Compound; System; Method; Remark; Result
low-density non-crystalline InGaZnO4 (mass density 5.53 g/cm³); "O atom (bonded to 2 In and 1 Ga; 3.20 Å from the defect) at an O vacancy (charge 0; the missing O was bonded to 2 In, 1 Ga and 1 Zn; nearest metals Zn at 1.5 Å, Ga at 1.6 Å, In at 2.3 Å, In at 2.6 Å and Zn at 3.8 Å)"; r²SCAN; "not checked against measurements; a learned potential made the glass; with the core hole its sign may differ"; "initial-state oxygen 1s core-electron binding energy minus its mean value in the film without defects -0.09 eV; initial-state ΔBE(O 1s) vs. the same atom without the defect 0.02 eV"
dissociation of adsorbed CH3CH(CH3)NC(CH3)N into adsorbed CH3C(CH3)NC(CH3)N and H on the Co/Si-terminated CoSi(100) surface; -; harmonic transition-state theory on r²SCAN+rVV10//rev-vdW-DF2; "the same calculation in rev-vdW-DF2 missed its lab check on barriers; the energy of spin polarization is rev-vdW-DF2's; the slab's lower magnetic state isn't used"; "200 °C forward rate constant, log10(k/s⁻¹) 5.1; 300 °C forward rate constant, log10(k/s⁻¹) 6.6; 400 °C forward rate constant, log10(k/s⁻¹) 7.7; common logarithm of the rate constant of the back reaction in s⁻¹ per site, at 300 °C and unit coverages 9.5"
amorphous Si3N4 with 4.3 NH2 and 4.3 NH per nm² versus amorphous SiO2 with 4.1 OH per nm²; "initial uptake of HfCl4 after the inhibitor acetic acid (100 Pa; a full layer wherever it stays), precursor at 10 Pa"; transition-state theory on ωB97M-V//r²SCAN+rVV10 (no better than guessing on published processes); "r2SCAN+rVV10 missed its lab check on sticking probabilities; first steps on ideal surfaces, not a film's selectivity; one patch of a glass that a learned potential made; the limits are for a further step that takes 1 s or no time; the slab has a lower form; this approach missed its lab check on selectivity; uptake on Si3N4 may be too high; uptake on SiO2 may be too low"; "lower limit of log10 of the uptake rate on Si3N4 over that on SiO2 at 150 °C 0.0; lower limit of log10 of the uptake rate on Si3N4 over that on SiO2 at 250 °C 0.0; upper bound on log10(r_Si3N4/r_SiO2) at 150 °C 1.8; upper bound on log10(r_Si3N4/r_SiO2) at 250 °C 2.3"
HfO2/SiO2 gate stack on Si0.75Ge0.25(001) biaxially strained to Si; "Si atom (bonded to 3 O at 1.61 to 1.66 Å and 1 Si at 2.52 Å; 1.2 Å from the defect's centre; 2.4 Å into the amorphous SiO2 from the Si0.75Ge0.25/SiO2 interface at the channel's upper face) at an O vacancy (charge 0; 2.2 Å into the amorphous SiO2 from the Si0.75Ge0.25/SiO2 interface at the channel's upper face) in a stack"; HSE; "one small model of the interface; the alloy is an ordered stand-in"; q_Si (IAO, ground state) 1.39 e
Al(N(CH3)2)2* on Al-terminated Al3Ti(110); -; RPBE//rev-vdW-DF2; the same calculation in rev-vdW-DF2 missed its lab check; formation energy (reference phases: Al(s), CH4(g), NH3(g), H2(g)) 3.17 eV
gaseous IrOBr⁻; anion of: bromooxoiridium; ωB97M-V//ωB97X-D3(BJ); a ground state's spin is unsure; spin multiplicity of the lowest electronic state 2
Si(100)-(2×1), with one H on each dimer atom; reaction Si-H* + SiMe3Cl → Si-SiMe3* + HCl (ligand exchange on a hydrogen-ended surface), 1.18 nm² cell; HSE06-D3(BJ)//r²SCAN+rVV10; not checked against measurements; "barrier height referenced to the adsorbed state 1.83 eV; relative energy of the transition state (zero = separated reactants) 1.40 eV; reverse activation barrier measured from the adsorbed final state 0.85 eV; energetic span of the reaction path, desorption included (largest rise from any state to a later one) 1.83 eV"
ion-pair channel e⁻ + Si2H5(NiPr2)(g) → NiPr2⁺(g, rearranged) + Si2H5⁻(g) + e⁻; parent molecule: (diisopropylamino)disilane; ωB97M-V//ωB97X-D3(BJ); not checked against measurements; 0 K thermochemical limit for the reaction 6.88 eV
gas-phase dissociative electron attachment e⁻ + GeMe3(CF3) → GeMe2(CF3)⁻ + CH3; -; r²SCAN-D4//ωB97X-D3(BJ); not checked against measurements; 0 K thermochemical limit for the reaction 1.26 eV
interstitial O at the coincidence interface of Al-terminated θ-CuAl2(001) with O-terminated α-quartz SiO2(0001); one solute atom per 1.08 nm², matched at 3:5 surface cells, rotated by 15°, SiO2 strained by 3.5% and -0.4%; RPBE; "not checked against measurements; an idealized interface, with no sites tried inside the SiO2; the partner has distorted"; energy of the solute at its most stable segregation site minus that at an interstitial site in bulk CuAl2 -0.99 eV
aqueous [SeO3]²⁻; trigonal pyramidal, singlet; B3LYP-D4/C-PCM with no outer waters; -; Se–oxo bond length 1.715 Å
gaseous SnCl3(OAc); name: (acetato)trichlorotin; ωB97X-D3(BJ); -; "shortest Sn–Cl bond length (central atom to ligand) 2.282 Å; maximum centre-to-ligand Sn–Cl distance 2.298 Å; shortest Sn–O bond length (central atom to ligand) 2.082 Å; maximum centre-to-ligand Sn–O distance 2.261 Å; smallest Cl–Sn–Cl bond angle 103 °; θ_max(Cl–Sn–Cl) 117 °"
adsorbate-free Cu (111) facet; "surface Cu atom (bonded to H and 9 Cu, and to Si of the adsorbate; 0.1 Å above the adsorbate-free surface's top heavy atom) beside reacted SiH3(NiPr2) (split into C6H16NSi (on Cu) and H (on Cu)), coverage 1.14 per nm²"; RPBE ΔSCF on r²SCAN+rVV10 geometries; "its lab check passed, but had no case like this; other products may be lower"; "Cu 2p3/2 binding energy (referenced to the Fermi level, calibrated to one measured line) 933.14 eV; Cu 2p3/2 CLS relative to the substrate component 0.33 eV"
MoNCl4 adsorbate on the mixed molybdenum/nitrogen termination of beta-Mo2N(001); -; rev-vdW-DF2; "this method missed its lab check; some starts fell apart, so it may be short-lived"; formation energy (reference phases: Mo(s), HCl(g), NH3(g), H2(g)) -5.92 eV
an isolated pair of neutral He and Li atoms; lowest electronic state found, head-on collision, by centre-of-mass energy; scalar-relativistic Hartree-Fock; not checked against measurements; r_min(E = 1000 eV) 0.0641 Å
Cl atom loss from gaseous MgHCl to form MgH; -; PBE0-D3(BJ)//ωB97X-D3(BJ); not checked against measurements; BDE(0 K) 4.74 eV